At the DFT (r2SCAN) level, Dy5Au2Sb in I4/mcm shows a Dy 5d PDOS at EF (states/eV/Dy atom) of 0.88, an Au 5d PDOS at EF (states/eV/Au atom) of 0.076, a Sb 5s PDOS at EF (states/eV/Sb atom) of 0.017 and a Sb 5p PDOS at EF (states/eV/Sb atom) of 0.16.
According to DFT (r2SCAN), orthorhombic silver gold germanide Ag2Au7Ge2 in Immm has an Ag 4d PDOS at EF (states/eV/Ag atom) of 0.045, an Au 5d PDOS at EF (states/eV/Au atom) of 0.087, a Ge 4s PDOS at EF (states/eV/Ge atom) of 0.085 and a Ge 4p PDOS at EF (states/eV/Ge atom) of 0.43.